Calculated properties

We ran LDA on MgRu2Al3 (space group P4/mmm, tetragonal) and found that its density of states within about 0.2 eV of the Fermi level is 0.232 states/eV per atom.
When Sc2TiN (space group Immm, orthorhombic) is calculated with r²SCAN, the density of states within about 0.2 eV of the Fermi level is 0.719 states/eV per atom and the mean Fermi velocity is 2.540 10⁵ m/s.
We ran LDA on Au3Pd2In (space group P-6m2, hexagonal) (in the Au3Ag2In lattice) and found that its density of states within about 0.2 eV of the Fermi level is 0.450 states/eV per atom.
We ran r²SCAN on Ta2Si3C4Ge (space group I-4m2, tetragonal) (remark: doubtful) and found that its density of states within about 0.2 eV of the Fermi level is 0.493 states/eV per atom.
When RuIr4 (space group R-3m, rhombohedral) is calculated with HSE06, the density of states within about 0.2 eV of the Fermi level is 0.670 states/eV per atom.
We ran LDA on AuInSb (space group P3m1) and found that its density of states within about 0.2 eV of the Fermi level is 0.497 states/eV per atom and its mean Fermi velocity is 10.30 10⁵ m/s.
We ran MS1 on La2Rh6BC (space group Fm-3m, cubic) (in the Sm2Rh6BC lattice) and found that its density of states within about 0.2 eV of the Fermi level is 0.520 states/eV per atom.
When MnNiO2 (space group Cmmm, orthorhombic) (under 12 GPa) is calculated with r²SCAN, the density of states within about 0.2 eV of the Fermi level is 0.440 states/eV per atom, the spin polarisation near the Fermi level is 26.86 % and the largest spin moment on one atom is 4.248 μB.
When kotulskite (PdTe) (space group P63/mmc, hexagonal) (-1.5% axial strain in the [0001] direction) is calculated with r²SCAN, the density of states within about 0.2 eV of the Fermi level is 0.509 states/eV per atom, the mean Fermi velocity is 5.868 10⁵ m/s, the energy relative to the unstrained cell is 1.488 meV/atom and the uniaxial stress, positive in tension is -1.552 GPa.
When HfNbW2C4 (space group Pmm2, orthorhombic) is calculated with LDA, the density of states within about 0.2 eV of the Fermi level is 0.394 states/eV per atom.
We ran r²SCAN+rVV10 on ZrNbGeS6 (space group P3m1) and found that its density of states within about 0.2 eV of the Fermi level is 0.280 states/eV per atom.
We ran r²SCAN on Sr2Fe2OS2Cl2 (space group I4/mmm, tetragonal) (+1% axial strain in the [001] direction) and found that its density of states within about 0.2 eV of the Fermi level is 0.318 states/eV per atom, its spin polarisation near the Fermi level is -99.90 %, its largest spin moment on one atom is 3.503 μB, its energy relative to the unstrained cell is 0.516 meV/atom and its uniaxial stress, positive in tension is 0.842 GPa.
We ran r²SCAN on AgCu3Al2 (space group Cmmm, orthorhombic) and found that its density of states within about 0.2 eV of the Fermi level is 0.236 states/eV per atom.
When CdCu (space group P4/mmm, tetragonal) is calculated with AM05, the density of states within about 0.2 eV of the Fermi level is 0.253 states/eV per atom and the mean Fermi velocity is 13.77 10⁵ m/s.
We ran LDA+SOC on NbVB8 (space group C2/m, monoclinic) (under 12 GPa) and found that its density of states within about 0.2 eV of the Fermi level is 0.302 states/eV per atom.
We ran PBEsol on CaMgLaAg (space group P4mm, tetragonal) and found that its density of states within about 0.2 eV of the Fermi level is 0.832 states/eV per atom, its Drude plasma energy (mean over directions) is 3.499 eV, its Drude plasma energy (in the basal plane) is 3.963 eV, its Drude plasma energy (along c) is 2.306 eV, its resistivity times mean free path, ρλ (mean over directions) is 16.66 10⁻¹⁶ Ω m² and its resistivity times mean free path, ρλ (in the basal plane) is 12.84 10⁻¹⁶ Ω m².
We ran PBEsol on Ga3AlP3Sb (space group R3m, rhombohedral) (in the Ga3AlP3As lattice) and found that its density of states within about 0.2 eV of the Fermi level is 0.050 states/eV per atom.
We ran TPSS on AuSn2 (space group Pnnm) (+1.5% biaxial strain in the (010) plane) and found that its density of states within about 0.2 eV of the Fermi level is 0.436 states/eV per atom.
We ran revTPSS on W3Cu2Al3 (space group P3m1) and found that its density of states within about 0.2 eV of the Fermi level is 0.579 states/eV per atom.
When TiP-type ZrAs is calculated with SCAN, the density of states within about 0.2 eV of the Fermi level is 0.308 states/eV per atom.
We ran PBEsol on AuCuZnAl (space group F-43m, cubic) and found that its density of states within about 0.2 eV of the Fermi level is 0.183 states/eV per atom, its mean Fermi velocity is 14.18 10⁵ m/s, its elastic constant C11 is 137.8 GPa, its elastic constant C12 is 140.0 GPa and its elastic constant C44 is 71.47 GPa.
We ran r²SCAN on NbMoAgAl5 (space group Pmm2, orthorhombic) and found that its density of states within about 0.2 eV of the Fermi level is 0.312 states/eV per atom.
We ran WC on Gd3ScO (space group Pm-3m) (at 4.5 GPa) (remark: not the ground state) and found that its density of states within about 0.2 eV of the Fermi level is 0.905 states/eV per atom, its spin polarisation near the Fermi level is -27.59 % and its largest spin moment on one atom is 6.974 μB.
When AlBNP (space group Pmm2) (+2.4% uniaxial strain along [001], other dimensions held) is calculated with HSE06, the density of states within about 0.2 eV of the Fermi level is 0.152 states/eV per atom and the mean Fermi velocity is 9.080 10⁵ m/s.
When Hf2ZnGa3 (space group R-3m, rhombohedral) is calculated with HSE12s+SOC, the density of states within about 0.2 eV of the Fermi level is 0.327 states/eV per atom.
We ran PBEsol on AuGeAs2 (space group C2/m) (at 20 GPa) and found that its density of states within about 0.2 eV of the Fermi level is 0.377 states/eV per atom.
We ran r²SCAN on Mg2Pd2Al (space group Immm, orthorhombic) and found that its density of states within about 0.2 eV of the Fermi level is 0.358 states/eV per atom, its Drude plasma energy (mean over directions) is 6.756 eV and its resistivity times mean free path, ρλ (mean over directions) is 10.45 10⁻¹⁶ Ω m².
When CrRu3 (space group Pm-3m, cubic) is calculated with PBEsol, the density of states within about 0.2 eV of the Fermi level is 1.049 states/eV per atom and the mean Fermi velocity is 4.476 10⁵ m/s.
We ran LDA+SOC on hexagonal Sb2Te (+1.5% equibiaxial strain in (10-10), other strain components zero) and found that its density of states within about 0.2 eV of the Fermi level is 0.075 states/eV per atom.
We ran v2-sregTM on BaPtBiO6 (space group P312, trigonal) (under uniaxial strain of +1% in the [11-20] direction, other dimensions fixed) and found that its density of states within about 0.2 eV of the Fermi level is 0.874 states/eV per atom.
We ran PBEsol on V8Au (space group I4/mmm, tetragonal) (biaxial ε_∥ = -2%, (001) plane) and found that its density of states within about 0.2 eV of the Fermi level is 0.966 states/eV per atom, its energy relative to the unstrained cell is 10.23 meV/atom and its mean in-plane stress, positive in tension is -6.343 GPa.
When V6GaSb (space group Pm-3) is calculated with LDA, the density of states within about 0.2 eV of the Fermi level is 1.671 states/eV per atom.